Computed values

Compound & Space group & System & Method & Result \\
\hline
iron mononitride & - & (110)-oriented film, roughly 9 Å in thickness, outermost Fe sites occupied by Ni & DFT (LDA) & electronic DOS in a window of about ±0.2 eV centered on the Fermi energy 0.663 states/eV per atom \\
layered hexagonal aluminum nitride(10-10) & P63/mmc & t_film = 14.3 Å & DFT-r2SCAN & mean nearest-neighbor separation 1.887 angstrom; slab thickness between the outermost nuclei 12.40 angstrom; closest atom–atom distance 1.856 angstrom \\
CsRbFCl & P4mm & - & DFT-PBE & a 4.465 angstrom; cell length c 7.148 angstrom; ρ 3.179 g/cc; mean nearest-neighbor separation 2.947 angstrom; closest atom–atom distance 2.700 angstrom \\
hexagonal TaMoSe4 & P-6m2 & neutral O_i center, 24-atom simulation cell & PBE+D3(BJ) & maximum host-atom displacement Δr_max 0.490 angstrom \\